Simulation summary

GdY2Zn3 in P-3m1 / two-component LDA / lifetime of delocalized positrons in the perfect lattice 179 ps